BaPd2Sn2 (C2/m) (+0.8% uniaxial strain along [100]) was studied in DFT-r2SCAN (remark: without LO-TO splitting), where its highest Γ-point phonon frequency equals 179 cm-1.
InPS3Se (P1) (+3% uniaxial strain along [001]) was studied in DFT-r2SCAN, where its longest S bond length in the first coordination shell equals 2.054 Å and its mean transverse strain ε_trans equals -0.767 %.
PtS2O8 (C2/m) was studied in rVV10, where its effective mass of electrons equals 2.27 m0.
Within DFT-HSE06, YSc4GaN6 (P-3m1) (on the lattice of YSc4InN6) is found to have a theoretical bandgap energy of 1.29 eV.
In4GaAlP2As4 (P1) was studied in DFT-r2SCAN, where its E_form equals -0.43 eV/atom.
Within DFT-PBEsol, Ir3Si (I4/mcm) is found to have a V/N of 13.6 A^3/atom.
Within DFT-PBEsol, Sr2ZnSi3 (Cm) is found to have an electrical resistivity at 300 K of 89.5 μΩ·cm.
Within AM05, ZnGa4As4S (R3m) is found to have a harmonic mean of the directional hole effective masses of 0.110 m0.
Within r2SCAN+D3(BJ), HfTaVC2 (C2) is found to have an average DOS within approximately ±0.4 eV of the Fermi level of 0.343 states/eV per atom and an energy of mixing ΔE_mix (reference states: HfV2C2 and HfTa2C2, both in space group Immm) of 38.05 meV per atom.
InPSTe3 (P1) was studied in AFQMC, where its atomization energy per atom equals 2.842 eV/atom.
CuGa3P2Se2 (P-4m2) was studied in DFT-r2SCAN, where its harmonic mean of the directional hole effective masses equals 0.312 m0, its Hill-averaged shear modulus GH equals 42.11 GPa, its Young's modulus (Voigt–Reuss–Hill average) equals 107.3 GPa, its single-crystal elastic constant C11 equals 149.6 GPa and its single-crystal elastic constant C12 equals 31.39 GPa.
Within PET-OMat-S (machine-learned potential), Ba2IrZnO6 (Fm-3m) (+1% biaxial strain in the (001) plane) (remark: not the ground state; without LO-TO splitting) is found to have a highest Γ-point phonon frequency of 697 cm-1.
Zr4CdGa (I422) was studied in MACE-MPA-0 (machine-learned potential), where its E_form equals -0.18 eV/atom.
MgRh5 (R32) was studied in HISS, where its theoretical bandgap energy equals 0.00 eV.
ordered Ca2Ta0.5Nb0.5N3 (C2) was studied in PET-OMat-S (machine-learned potential), where its wavenumber of the lowest-lying optical phonon at the Brillouin zone centre (negative if imaginary) equals 54.87 cm-1.
Ti4CAs2N (P-3m1) was studied in DFT-PBEsol, where its single-crystal elastic constant C33 equals 322.6 GPa, its single-crystal elastic constant C44 equals 164.6 GPa, its Poisson's ratio from the Hill-averaged bulk and shear moduli equals 0.295, its longitudinal wave speed cL in a polycrystal equals 7.156 km/s, its transverse wave speed cT in a polycrystalline solid equals 3.857 km/s and its elastic-constant Debye temperature TD equals 549.2 K.
Sc2HfCu (P4/mmm) was studied in DFT-r2SCAN, where its E_form equals -0.10 eV/atom.
CuZnIn (F-43m) (on the lattice of PtZnIn) was studied in DFT (LDA), where its wavenumber of the lowest-lying optical phonon at the Brillouin zone centre (negative if imaginary) equals 104.2 cm-1.
Zr2Ge (I4/mcm) was studied in DFT (LDA), where its wavenumber of the lowest-lying optical phonon at the Brillouin zone centre (negative if imaginary) equals 130.7 cm-1.
ordered Cd0.5Zn0.5Sn0.5Ge0.5O2 (Pm) was studied in rSCAN, where its harmonic mean of the directional hole effective masses equals 0.755 m0.
Within optB88-vdW, AsTeCl (C2/m) is found to have a V/N of 28.4 A^3/atom.
Within HSE12s+SOC, Li2ZnIn2Se4S (Cm) is found to have a theoretical minimum direct band gap of 2.408 eV and a harmonic mean of the directional hole effective masses of 0.476 m0.
Within DFT-PBEsol, CaGaAlTe4 (P4/nbm) is found to have an E_form of -0.71 eV/atom.
Within DFT-r2SCAN, Ag2Cd2In2TeSe5 (P1) (on the lattice of Ag2Zn2In2TeSe5) is found to have an average nearest-neighbor distance of 2.565 Å and an average nearest-neighbor distance at the 4-coordinate Cd site of 2.637 Å.